First-principles data

Crystal; Symmetry; System; Theory; Remark; Result
Ga2AlBAs4; P3m1; (11-20) facet, 7.7 Å film; PBEsol; -; "average nearest-neighbor distance 2.279 Å; vertical distance between the film's topmost and bottommost nuclei 6.592 Å; shortest interatomic distance d_min 2.011 Å"
α-germanium monosulfide; -; nanosheet, 2 layers; rev-vdW-DF2; -; "average nearest-neighbor distance 2.436 Å; thickness d from the bottommost to the topmost atom 7.881 Å; avg. interlayer spacing 5.253 Å"
NaCuSe; Cmme; neutral Se vacancy, under +0.8% of biaxial strain in the (110) plane, 24-atom cell; PBE; -; "average outward displacement of the defect's nearest neighbors -0.286 Å; largest host-atom relaxation distance 1.202 Å"
CuZr2; I4/mmm; (001) surface, 22.1 Å film; r2SCAN; -; γ_surf 2.29 J m-2
La2AuAgSb4; P-4m2; point defect In_Ag, 1 in 4; PBEsol; doubtful; density of states within about 0.4 eV of the Fermi energy 0.247 states/eV per atom
Ti2Ag; I4/mmm; neutral Ti vacancy, 27-atom cell; PBE; -; "average outward displacement of the defect's nearest neighbors -0.023 Å; largest host-atom relaxation distance 0.077 Å"
In2Ga4Se3Te2S; -; sheet; revPBE; doubtful; valence band maximum below the vacuum level 5.50 eV
baddeleyite (zirconium dioxide); -; (001) facet, 5.2 Å film; PBE; -; valence band maximum below the vacuum level 7.07 eV
W3Ge2Si4; Fmm2; -; PET-OMAD-S (machine-learned potential); without LO-TO splitting; highest phonon wavenumber at q = 0 (without LO–TO splitting) 397 1/cm
gamma-Si3N4; Fd-3m; neutral N interstitial, 28-atom cell; r2SCAN+D3(BJ); doubtful: the moment doesn't fit the electron count, so bands are partly filled on this k-mesh; "total magnetic moment per cell 0.500 μ_B; largest local spin magnetic moment μ_spin 0.171 μ_B"
Ag2NiSn; P4/nmm; (100) facet, 6.2 Å film; PET-OMat-S (machine-learned potential); -; γ_surf 0.85 J m-2
K4ZnP2; R-3m; point defect Ga_Zn, under +3% of biaxial strain in the (0001) plane (on the ordered crystal's own axes), 1 in 4; HSE03; -; "calculated largest Eg near the Fermi energy 0.944 eV; calculated gap between the highest occupied and lowest unoccupied levels 0.000 eV; largest local spin magnetic moment μ_spin 0.017 μ_B"
Sn2S3Te; Pm; -; PBE+D3(BJ); -; "volumetric mass density 5.159 g/cm³; average nearest-neighbor distance 2.649 Å; unit-cell parameter a 6.562 Å; b 3.745 Å; length of lattice vector c 12.09 Å; conventional-cell β 91.50 degrees"
B2 TaMo; -; (110) facet, 18.1 Å film; PBE; -; work function Φ 4.66 eV
CuPt-ordered In2AsSb; -; -; PBEsol; -; mean atomic volume 31.4 Å³/atom
GaInO3; R-3; (0001) facet, 18.8 Å film; rSCAN; -; conduction band minimum below the vacuum level 4.24 eV